DFT results

According to harmonic transition-state theory on r²SCAN+rVV10//rev-vdW-DF2, the reaction Ir(MeCp)(chd)* → Ir(MeCp)* + chd* on Ir(211) precovered with 7.7 O per nm² (1.82 nm² cell, chd: 1,3-cyclohexadiene) (remark: the same calculation in rev-vdW-DF2 missed its lab check on clean surfaces' barriers; the barrier may be far too high, as the path may not begin at the reactant's lowest pose; any barrier to entering the layer is left out; DFT didn't follow the whole path; may be too fast, as any rise to the separated fragments isn't counted) has a log10 of the reaction probability per collision from the gas (300 °C, if the layer doesn't block it) of 0.0.
At the B3LYP-D4/C-PCM level, the third transition state in the aqueous cleavage of the B-N bond of B(NH2)(OH)-NHB(NH2)2 (a cluster model of boron nitride) by H3PO4 (3 further explicit waters, etchant at 1 mol/L, associative path; at this point: B-N breaks) shows a B-N distance (bond to the leaving group) of 2.461 Å and a magnitude of the imaginary frequency of 142 cm-1.
According to DFT-r2SCAN, tungsten carbide in P-6m2 (WC prototype, fully relaxed shear in the (11-20)[0001] slip system) has a strain energy (at 1.4% shear strain) of 2.0 meV/atom, a strain energy (at 3.5% shear strain) of 12.6 meV/atom, a strain energy (at 7% shear strain) of 49.4 meV/atom, a strain energy (at 10.5% shear strain) of 108.3 meV/atom, a strain energy (at 14% shear strain) of 185.3 meV/atom and a strain energy (at 17.5% shear strain) of 274.6 meV/atom.
At the r²SCAN+rVV10 level, the etch step (*Ge)GeHCl2 → *GeCl + GeHCl(g) (GeHCl leaving) on Ge(111), with one H on each top Ge atom (1.25 nm² cell) (remark: its k-points omit Γ, so the gap may be too wide) shows a highest occupied level of the slab (before the step, relative to vacuum) of -5.13 eV, a lowest unoccupied level of the slab (before the step, relative to vacuum) of -3.64 eV, a highest occupied level of the slab (after the step, with any gaseous product gone, relative to vacuum) of -4.99 eV and a lowest unoccupied level of the slab (after the step, with any gaseous product gone, relative to vacuum) of -3.50 eV.
According to HSE06-D3(BJ)//r²SCAN+rVV10 with a ωB97M-V cluster correction, the etch step (*N)2(*NH)SiH + HF(g) + H2O(g) → (*N)2(*NH)SiF + H2(g) + H2O(g) (HF replacing H, with H2O as the proton's relay) on β-Si3N4(0001) with 6.0 NH2 and 6.0 NH per nm² (1.50 nm² cell) (remark: r2SCAN+rVV10 missed its lab check on barriers; a higher saddle may lie on the way) has an activation barrier (from the adsorbed state) of 2.29 eV.
At the DFT-r2SCAN level, GaN:Al (P63mc, [Al] = 2.7×10²¹ cm⁻³, 6.25% of Ga sites) (periodically repeated neutral dopants, lattice constants fixed at the undoped r2SCAN values) (remark: not checked against measurements) shows a mean linear lattice strain if the cell were freed of -0.192 %, a lattice strain along c if the cell were freed of -0.230 %, a lattice strain perpendicular to c if the cell were freed of -0.174 %, a linear lattice strain per dopant density of -0.70 Å³ and a theoretical change in the band gap from the dopants' lattice strain alone of 0.041 eV.
According to harmonic transition-state theory on r²SCAN+rVV10//rev-vdW-DF2, cleavage of AlCl3* into AlCl2* + Cl* on an Al3Ti(110) slab terminated by Al and pre-covered by 8.6 CH3 per nm² (cell cross-section 1.4 nm^2) (remark: the same calculation in rev-vdW-DF2 missed its lab check on clean surfaces' barriers; the surface itself rearranges; the layer rearranges into a lower form than its reference; an adsorbed state may be short-lived; the layer has a lower arrangement that the search missed; the barrier may be far too high, as the path may not begin at the reactant's lowest pose; counts from the reactant's rearranged layer; the top may be too high, as its layer is in a higher form than the reactant's; the layer is metastable; only an estimate, as no saddle converged; may be too fast, as any rise to the separated fragments isn't counted) has a log10 of the forward rate constant in s⁻¹ (200 °C) of -8.8, a log10 of the forward rate constant in s⁻¹ (300 °C) of -5.3 and a log10 of the forward rate constant in s⁻¹ (400 °C) of -2.8.
At the DFT-PBEsol level, tetragonal Hf0.5Zr0.5O2:Mg,Ta (P42/nmc, 3.12% Mg and 6.25% Ta relative to all cations) (unstressed, disorder represented by a single Zr15Hf14Ta2MgO64 quasirandom cell) (remark: the same calculation in r2SCAN+rVV10 missed its lab check; the tetragonal cell is distorted, and is tetragonal only on average) shows an energy relative to the polar Pca21 phase of 44.2 meV per formula unit.
According to transition-state theory on HSE06-D3(BJ)//r²SCAN+rVV10, the etch step (*O)3SiF + HCl(g) → (*O)2SiClF + *OH (HCl breaking the Si-O back bond) on α-cristobalite SiO2(101) with 4.9 NH2 per nm² (supercell cross-section 1.63 nm²) (remark: r2SCAN+rVV10 missed its lab check on barriers; a proton is already shared or passed in the adsorbed state; the surface is metastable, as it has a lower form) has a log10 of the rate constant of crossing the barrier in s⁻¹ (from the adsorbed state, 25 °C) of -18.3, a log10 of the rate constant of crossing the barrier in s⁻¹ (from the adsorbed state, 250 °C) of -5.0 and a log10 of the rate constant of crossing the barrier in s⁻¹ (from the adsorbed state, 600 °C) of 2.2.
At the r²SCAN+rVV10 on rescaled rev-vdW-DF2 geometries level, outward fluorine transport at the (10-10)-oriented ruthenium surface (1.4 × 10¹⁴ F atoms/cm², migration from the most favorable site 2.15–4.3 Å deep to the most favorable one no deeper than 2.15 Å) (remark: not checked against measurements) shows an overall barrier (without zero-point energy) of 0.93 eV.
According to DFT-r2SCAN, Cr at the Σ17 (530)/[001] STGB of body-centered cubic Mo (substituted for the most compressed Mo atom, one solute atom per 0.87 nm² of grain boundary) (remark: this method missed its lab check) has a segregation energy from a substitutional site in bulk Mo (negative if bound) of -0.42 eV.
At the harmonic transition-state theory on RPBE//rev-vdW-DF2 level, the reaction Co(CH2CHCH2)* → Co* + CH2CHCH2* on Co/Si-terminated CoSi2(110) shows a log10 of the forward rate constant in s⁻¹ (200 °C) of 8.4, a log10 of the forward rate constant in s⁻¹ (300 °C) of 9.2, a log10 of the forward rate constant in s⁻¹ (400 °C) of 9.8 and a log10 of the backward rate constant in s⁻¹ (300 °C, per site at unit coverages) of 5.4.
According to TASK on r²SCAN geometries, InAs (F-43m) with Mn on 3.12% of the In sites (5.6×10²⁰ cm⁻³) (periodic array of neutral dopants, at the undoped r2SCAN+rVV10 lattice, no spin-orbit coupling) (remark: not checked against measurements) has a Fermi level below the valence band edge (undoped host with as many holes in rigid bands) of 0.188 eV and a density of states at the Fermi level (undoped host with as many holes in rigid bands) of 4.5e+21 per eV per cm³.
According to HSE06 on r²SCAN geometries, an In atom (with a share of the trapped electrons; neighbours O at 2.09, 2.17, 2.18 and 2.25 Å; nearest metal In at 3.02 Å; 2.69 Å from the defect) at interstitial H (charge -1; as a hydroxyl; nearest metals Ga at 2.3 Å, In at 2.6 Å, In at 2.7 Å, Ga at 2.7 Å and Ga at 2.7 Å) in amorphous indium gallium oxide with an atomic In:Ga ratio of 1:1 (remark: such values missed their lab check, which had only other elements; a learned potential made the glass; metals trap two of the electrons, and in HSE06 such forms are almost never as stable as charge +1; includes a lasting rearrangement of the glass) has a quadrupole coupling C_Q of ¹¹⁵In of -185 MHz and a field-gradient asymmetry η of 0.19.
At the ωB97M-V/SMD//B3LYP-D4 level, the aqueous wet-etch step in which two HF together break the Si-O bond of the SiO2 model Si(OSiH3)3-OSiH3 (microsolvated by 3 additional H2O, c(preassociated etchant) = 1 mol/L, associative path) (remark: this method missed its lab check) shows a Gibbs energy of the reactant complex relative to the separated reactants (25 °C) of 36.8 kJ/mol, a Gibbs energy of the first transition state relative to the separated reactants (Si-F forms and H transfer, 25 °C) of 66.1 kJ/mol, a Gibbs energy of the first intermediate relative to the separated reactants (adduct, 25 °C) of 63.4 kJ/mol, a Gibbs energy of the second intermediate relative to the separated reactants (adduct, 25 °C) of 50.6 kJ/mol, a Gibbs energy of the third intermediate relative to the separated reactants (adduct, 25 °C) of 54.5 kJ/mol and a Gibbs energy of the third transition state relative to the separated reactants (Si-O breaks, 25 °C) of 54.5 kJ/mol.
According to r²SCAN+rVV10, a surface O atom (bonded to 2 Hf, and to B of the adsorbate; 0.1 Å below the adsorbate-free surface's top heavy atom) beside intact adsorbed BCl3 on fluorinated monoclinic HfO2(001) surface with 7.6 bridging F atoms per nm² (adsorption density 0.95 nm⁻²) (remark: one of several forms of this termination; the surface is metastable, as it has a lower form; partly dissociated, with a bond stretched by over 18%) has a shortest bond length O-Hf of 2.09 Å, a longest bond length O-Hf of 2.11 Å and a bond length O-B (to the adsorbate) of 1.45 Å.